Computed values

DFT-r2SCAN gives C diffusion along the Σ5 (210)[001] symmetric tilt grain boundary in fcc Ir (remark: this method missed its lab check) a relative energy of substitutional C, referenced to the most stable C state there of 0.40 eV and a relative stability of the C interstitial (energy above the lowest-energy C state there) of 0.00 eV.
DFT-r2SCAN gives C diffusion along the Σ9 (114)[1-10] symmetric tilt grain boundary in fcc Cu (remark: this method missed its lab check) a relative energy of substitutional C, referenced to the most stable C state there of 0.75 eV and a relative stability of the C interstitial (energy above the lowest-energy C state there) of 0.00 eV.
DFT-r2SCAN predicts that C diffusion along the (11-22)[1-100] symmetric tilt grain boundary in hcp Ru (remark: this method missed its lab check) has a relative energy of substitutional C, referenced to the most stable C state there of 2.09 eV and a relative stability of the C interstitial (energy above the lowest-energy C state there) of 0.00 eV.
DFT-PBEsol predicts that C diffusing along the Σ11 (113)[1-10] STGB of fcc Ag (remark: the same calculation in r2SCAN missed its lab check) has a relative energy of substitutional C, referenced to the most stable C state there of 0.82 eV and a relative stability of the C interstitial (energy above the lowest-energy C state there) of 0.00 eV.
DFT-r2SCAN gives C diffusion along the coincidence interface of Ir(111) with N-terminated wurtzite AlN(000-1) (periodic interface cell with 4:3 surface cells, 30° between the lattices, AlN strain 1% × 1%) (remark: this method missed its lab check; an idealized interface) a relative energy of substitutional C, referenced to the most stable C state there of 0.89 eV and a relative stability of the C interstitial (energy above the lowest-energy C state there) of 0.00 eV.